First-principles data

hexagonal La2O3 (P-3m1), Sr on La's site next to Y on La's site, charge 0, spin 1/2, about C1 symmetry, nucleus: La with 7 O at 2.32 to 2.85 Å, 2.85 Å from the atom with the most spin by DD-PBE0 on HSE06 geometries (remark: a lower, rearranged state exists; the isotropic part lacks core polarization) → isotropic hyperfine constant a_iso of ¹³⁹La -1.74 MHz, anisotropic ¹³⁹La hyperfine coupling constant b (A∥ = a + 2b) 10.7 MHz